Calculated properties

* C$_{13}$H$_{19}$BO$_3$ (space group No. 2): r2SCAN+rVV10 effective mass of electrons 9.60 m₀
* Y$_5$S$_6$ (space group No. 12): r2SCAN ħω_p (intraband, unscreened) 4.38 eV, smallest eigenvalue of the unscreened plasma frequency tensor 3.90 eV, lowest plasmon frequency 2.18 eV, width Δ(ħω) of the transparency band above the plasmon 1.17 eV, quasi-static Q$_{LSPR}$ (−ε$_1$/ε$_2$) at 633 nm 1.1, solar absorptance of an opaque sample 48 %
* Au$_4$Ag$_4$Ba$_3$ (space group No. 71): r2SCAN average net Bader charge per Ba atom 1.35 e, average net Bader charge per Ag atom -0.21 e, average net Bader charge per Au atom -0.80 e
* Ir$_2$Co$_3$ (space group No. 12): r2SCAN average interband contribution to Im(ε) in the 800–2500 nm range 52